DFT results

Formula	Space group	Functional	Remark	Result
BiSn$_{2}$In	P4/mmm	r2SCAN+rVV10	-	shear modulus 6.7 GPa; modulus of elasticity in tension 19.2 GPa; Poisson's ratio σ 0.44; ρ 8.34 g cm⁻³; bulk modulus B 51.3 GPa; A$_{U}$ 5.6
MgZr2Ga9	P4/mmm	r2SCAN	-	unscreened free-carrier plasma energy ħω_p 6.01 eV; lowest of the three principal unscreened plasma energies 5.81 eV; lowest volume plasmon energy E$_{p}$ 14.75 eV; −ε′/ε″ (633 nm) 0.43; fraction of incident sunlight absorbed by an opaque specimen 27 %; T$_{lum}$ (film thickness 10 nm) 13 %
Hf2ZrCu6	P6/mmm	r2SCAN	-	Hf 5d partial density of states at the Fermi level per eV per Hf atom 0.79; Zr 4d partial density of states at the Fermi level per eV per Zr atom 0.82; Cu 3d partial density of states at the Fermi level per eV per Cu atom 0.072
TiNi6In	P4/mmm	r2SCAN	-	real part of the dielectric constant at a wavelength of 633 nm -15; imaginary part of the dielectric function at 633 nm 30
Ga$_{2}$AuZr$_{2}$	P4/mbm	r2SCAN	-	absolute value of eQV_zz/h at the gallium nucleus 25.6 MHz; highest Ga NQR frequency 12.8 MHz
Pd$_{2}$FrSb	Pmmn	r2SCAN+rVV10	-	real part of the dielectric constant at a wavelength of 633 nm 2.3; imaginary part of the dielectric function at 633 nm 5.1
Ti5NiSb2	I4/mcm	r2SCAN	-	average Ti Bader charge 1.04 e; average Ni Bader charge -1.66 e; average Sb Bader charge -1.76 e
Sr2HfCl8	C2/m	r2SCAN+rVV10	-	m* of holes at 8° from the c-axis 1.5 m₀; hole eff. mass (b direction) 4.2 m₀; hole effective mass at 8° from the a* axis 8.4 m₀
CrAlCa$_{2}$O$_{5}$	Ima2	r2SCAN + SOC	-	μ$_{orb}$ of Cr (spins ∥ c) -0.027 μ_B; m$_{L}$(Cr) with spins along the a direction -0.022 μ_B
Np$_{3}$Li$_{2}$KS$_{8}$	R3m	HSE06	-	theoretical E$_{g}$ (direct) 1.37 eV
Ru$_{4}$YAs$_{12}$	Im$\bar{3}$	r2SCAN	-	real part of the dielectric constant at a wavelength of 633 nm 17; imaginary part of the dielectric function at 633 nm 17
MgMnHfSe4	Imma	HSE06	-	theoretical E$_{g}$ (direct) 1.02 eV; theoretical fundamental gap including spin–orbit effects 1.03 eV
Sn$_{2}$Ga$_{4}$CoLa$_{2}$	I4/mmm	r2SCAN	metallic, and in good metals electrons carry most of the heat	K/G 1.94; longitudinal elastic wave velocity (v$_{l}$) 4.02 km/s; v$_{t}$ 2.22 km/s; average sound velocity 2.48 km/s; Debye temperature T$_{D}$ 265 K; minimum lattice contribution to the thermal conductivity 0.61 W/m-K
InCo$_{2}$Dy	Pmma	r2SCAN	4f moments left out	log-log slope of magnetic moment versus volume 0.54; bulk modulus B 97.7 GPa
RhCoNb$_{2}$	P4/mmm	r2SCAN	-	spectral width of the indefinite-permittivity range 0.00 eV; mean ε2 over 800–2500 nm (interband only, no Drude term) 42
CrMgLa$_{2}$O$_{6}$	C2/m	r2SCAN+U	-	site-averaged Cr spin moment (incl. induced contributions) 2 μ_B